Computed values

Within HSE06 on r²SCAN geometries, an H atom (neighbours Zn at 1.70 Å (which has 4 O), In at 1.82 Å (4 O); nearest O at 2.44 and 2.82 Å) at an O vacancy holding one H (charge 0; as H on metal; the missing O was bonded to 2 In, 1 Ga and 1 Zn; nearest metals In at 1.6 Å, Ga at 2.3 Å, Zn at 2.3 Å, In at 2.4 Å and Ga at 3.4 Å) in a-InGaZnO4 obtained at a quenching rate of 3 K ps⁻¹ (remark: not checked against measurements; a learned potential made the glass; it may ionize in a larger cell; this form is never the stable one in HSE06) is found to have a ¹H isotropic hyperfine coupling constant of 97 MHz, a ¹H hyperfine interaction along the principal axis of weakest coupling of 92.0 MHz, an A_mid(¹H) (hyperfine principal value of intermediate magnitude) of 92.0 MHz and a largest-magnitude principal value of the ¹H hyperfine tensor of 106 MHz.